| formula | space group | system | method | remark | result |
|---|---|---|---|---|---|
| TaRuNiAl | No. 216 | - | LDA | without LO-TO splitting | highest-frequency Γ mode without LO–TO splitting 301 cm⁻¹ |
| YInN$_2$ | No. 141 | - | r2SCAN | - | atomic volume 13.7 Å3/atom |
| ordered Cs$_{0.5}$Na$_{0.5}$ZnP | No. 99 | - | PBEsol | - | hole effective mass (harmonic mean over directions) 0.444 m0; Hill-averaged shear modulus G$_H$ 12.60 GPa; Hill-averaged Young's modulus 32.43 GPa; c$_{11}$ 84.21 GPa; c$_{12}$ 9.84 GPa |
| BeMg3Te3S | Cm | - | PET-OMat-S (machine-learned potential) | - | formation energy per atom -0.85 eV/atom |
| AuAgCuZn | No. 216 | - | r2SCAN | - | atomic volume 14.9 Å3/atom |
| ordered Hf$_{0.5}$Ti$_{0.5}$Ru | No. 123 | on the lattice of HfRu2In | HSE06 | - | calculated E$_{gap}$ 0.00 eV |
| Mg2Zn3CdS2Se4 | P1 | -1.5% biaxial strain in the (100) plane | HSE06 | - | calculated lowest direct band-gap energy E$_{dir}$ 2.851 eV; ΔE vs. the undeformed cell 3.707 meV atom⁻¹; half-trace of the in-plane stress tensor (compression negative) -1.680 GPa |
| ScGaAlN$_3$ | No. 44 | at 5 GPa | PBEsol | without LO-TO splitting | highest-frequency Γ mode without LO–TO splitting 650 cm⁻¹ |
| Sn7C | Pm | +3.6% shear strain between [001] and [010] | SevenNet-l3i5 (machine-learned potential) | - | ΔE vs. the undeformed cell 1.182 meV atom⁻¹; shear stress 0.340 GPa |
| CdPbSe$_2$ | No. 123 | - | r2SCAN | without LO-TO splitting | highest-frequency Γ mode without LO–TO splitting 118 cm⁻¹ |
| Cd$_3$Hg$_3$Se$_2$Te$_4$ | No. 8 | +2.4% uniaxial strain along [010], other dimensions held | CAM-B3LYP | - | calculated lowest direct band-gap energy E$_{dir}$ 2.868 eV |
| LaCoNiAs$_2$ | No. 119 | -1% uniaxial strain along [001] | rMS-RPBEl | doubtful: it relaxed to a cell whose proportions differ from the given one's by over 8% | density of states within about 0.2 eV of the Fermi energy 0.514 states/eV per atom; spin polarisation of the electronic states near the Fermi level -12.55 %; maximum spin magnetic moment on a single atom 1.286 μB; ΔE vs. the undeformed cell 0.385 meV atom⁻¹; tension-positive uniaxial stress -0.457 GPa |